Simulation summary

α-quartz SiO2 (space group P3221), Al on Si's site, charge 0, spin 1/2, about C1 symmetry, nucleus: O with 1 Si at 1.67 Å and 1 Al at 1.83 Å, with the most spin | HSE06 hybrid DFT (remark: HSE06, which gave the structure, may spread the hole too far) | oxygen-17 hyperfine interaction tensor eigenvalue closest to zero 65.7 MHz | ¹⁷O HFC principal value Aii (second largest in magnitude) 66.2 MHz | largest-magnitude principal value of the ¹⁷O hyperfine tensor -262 MHz | core correction A1c to the ¹⁷O Fermi-contact hyperfine coupling 91.3 MHz